DFT results

Formula & Space group & System & Functional & Remark & Result \\
\hline
non-crystalline InGaZnO$_{4}$ formed by cooling at 3 kelvin per picosecond & - & interstitial H (charge 0; as H on metal; nearest metals Zn at 1.7 Å, Ga at 2.1 Å, Ga at 2.6 Å, In at 2.9 Å and In at 3.3 Å) & LAK on r2SCAN geometries & not checked against measurements; a learned potential made the glass; the structure isn't a minimum in HSE06; this form is never the stable one in HSE06 & standard deviation of the whole ESR pattern from In, Ga and H hyperfine splittings 16.1 mT; standard deviation of the whole ESR pattern from In, Ga and H hyperfine splittings (without the nucleus that adds most) 7.7 mT; participation ratio of the spin (as a share of a cell of about 170 atoms) 0.044 \\
near-interfacial V_O defect containing 2 added F atoms, a-Al$_{2}$O$_{3}$ on a-SiO$_{2}$ & - & depth in a-Al$_{2}$O$_{3}$ = 0.6 Å, relative to interface 1 & HISS & one site in one model; shallow levels aren't counted & stable charge across the gap of amorphous Al2O3 0.00 e \\
MoO$_{2}$Br$_{2}$* → MoO$_{2}$Br* + Br* on Mo(321) & - & - & harmonic transition-state theory on optB88-vdW//rev-vdW-DF2 & the same calculation in rev-vdW-DF2 missed its lab check on barriers; it probably has a faster way to split; only an estimate, as no saddle converged & log10 of the forward rate constant in s⁻¹ (200 °C) 11.1; log10 of the forward rate constant in s⁻¹ (300 °C) 11.4; log10 of the forward rate constant in s⁻¹ (400 °C) 11.6; log10 of the backward rate constant in s⁻¹ (300 °C, per site at unit coverages) 5.9; log10 of the reaction probability per collision from the gas (300 °C) 0.0 \\
CH$_{3}$–Si(111) with one CH$_{3}$ on every atop site & - & band of the antisymmetric C-H stretch of CH3 bonded to Si (18 modes per cell), cell area 1.2 nm² & DFT-PBEsol & - & mean length of the stretching bonds 1.103 Å \\
a free-standing (010) film of 7 cation layers cut from β (C2/m) Ga2O3 & - & indexed on a 12.2 × 3.0 × 5.8 Å cell, bare & r2SCAN+rVV10 & this method missed its lab check; it may have no barrier to the lower form; only metastable & change from the bulk in the spacing between cation layers 1 and 2 (counted from the face with the higher vacuum level) 1.4 %; change from the bulk in the spacing between cation layers 2 and 3 (counted from the face with the higher vacuum level) -2.6 %; change from the bulk in the spacing between cation layers 3 and 4 (counted from the face with the higher vacuum level) 4.0 %; change from the bulk in the spacing between cation layers 4 and 5 (counted from the face with the higher vacuum level) -5.0 %; change from the bulk in the spacing between cation layers 5 and 6 (counted from the face with the higher vacuum level) 10.7 %; change from the bulk in the spacing between cation layers 6 and 7 (counted from the face with the higher vacuum level) -25.4 % \\
the reaction CH3CH2CH2CH2* → CH3CH2CH2CH* + H* on Co/Si-terminated CoSi(100) & - & - & RPBE//rev-vdW-DF2 & - & activation barrier from the adsorbed reactant 0.61 eV \\
Ge & Fd$\bar{3}$m, cubic & stretched along [111] with all other stress components relaxed to a constant 2 GPa hydrostatic tension, stress and strain in excess of their hydrostatic values & DFT-r2SCAN & - & volume change (at 1% tensile strain) 0.8 %; volume change (at 2.5% tensile strain) 2.0 %; volume change (at 5% tensile strain) 4.1 %; volume change (at 7.5% tensile strain) 6.3 %; volume change (at 10% tensile strain) 8.6 %; volume change (at 12.5% tensile strain) 10.9 % \\
monoclinic HfO2 & P21/c & interstitial Ta & DD-RSH-CAM & a lower state may be missing; this method missed its lab check on levels & emission width at 300 K (hole capture at charge +3) 0.69 eV \\
gas-phase dissociative ionization e⁻ + TiCp2Cl → TiCpCl⁺ + Cp + 2 e⁻ & - & - & ωB97M-V//ωB97X-D3(BJ) & not checked against measurements & thermochemical threshold energy at 0 K 10.36 eV \\
bare C54-phase TiSi$_{2}$(001) & - & reaction HfCl4 → HfCl3* + Cl* at a full inhibitor layer of aniline (bound by aniline → C6H6N* + H*; 4.5 per nm²), less one molecule per cell,, 1.57 nm² supercell & r2SCAN+rVV10 & not checked against measurements; from a constrained structure, not a true saddle; the inhibitors move aside, over an unknown barrier; the slab has a lower form; the top may be a constrained point on the way into the layer & transition-state energy (relative to the separated reactants) 0.11 eV; shift of the transition-state energy by the inhibitor (inhibited less uninhibited surface, each at its best site) 3.50 eV \\
α-quartz SiO2 & P3221 & As on Si's site next to F on O's site, charge -1, spin 1/2, about C1 symmetry, nucleus: O with 1 Si at 1.60 Å and 1 As at 1.83 Å, 1.83 Å from the atom with the most spin & r2SCAN on HSE06 geometries & this charge is never the stable one; in a test radical the isotropic part was over 25% off the all-electron value & isotropic ¹⁷O hyperfine coupling a -9.84 MHz; axial ¹⁷O hyperfine coupling b (A∥ = a + 2b) -7.39 MHz \\
gaseous MoCl4(NMe2) & - & name: tetrachloro(dimethylamido)molybdenum & ωB97M-V//ωB97X-D3(BJ) & - & Mo 4d share of the orbital emptied by vertical ionization 61 %; Cl 3p share of the orbital emptied by vertical ionization 32 %; root-mean-square radius of the orbital emptied by vertical ionization 1.7 Å \\
Ce-substituted HfO$_{2}$ (monoclinic, P21/c) with a Ce cation fraction of 9.38% & - & 0 GPa, Hf$_{29}$Ce$_{3}$O$_{64}$ quasirandom supercell, single configuration & DFT-r2SCAN & not checked against measurements & energy relative to the polar Pca21 phase -38.1 meV per formula unit \\
the gas-phase ion-pair formation e⁻ + AsCl2(NHMe) → AsCl(NHMe)⁺ + Cl⁻ + e⁻ & - & - & r2SCAN-D4//ωB97X-D3(BJ) & not checked against measurements & thermochemical threshold energy at 0 K 6.82 eV \\
the gas-phase dissociation ReH3 → ReH2 + H & - & - & CCSD(T)//ωB97X-D3(BJ) & not checked against measurements; a ground state's spin is unsure & bond dissociation energy at 0 K 2.56 eV \\
In-Ga-Zn oxide (amorphous, 1:1:2 metal atomic ratio) & - & O atom (bonded to 1 In and 3 Zn at 1.87 to 2.26 Å), no defects, quench #1 & r2SCAN with semicore states & such values missed their lab check; a learned potential made the glass & quadrupole coupling C_Q of ¹⁷O 1.57 MHz \\